DFT results

TASK run on V_Si near the interface in SiO2/4H-SiC model 3, with SiO2 on both polar faces, Si face ((0001)) of 4H-SiC in contact with SiO2, interface 1, 0.6 Å in on the 4H-SiC side, 3 C + 1 O neighbours bonded (remark: one site in one model; the defect moves or rebonds away from this site; includes a wider rearrangement of the stack; its rebonding leaves an atom further out short of a bond; a broken-symmetry spin state; the same calculation in HSE06 missed its lab check) finished: defect level (+2/+1) above E_V of 4H-SiC = 0.54 eV, defect level (+1/0) above E_V of 4H-SiC = 1.88 eV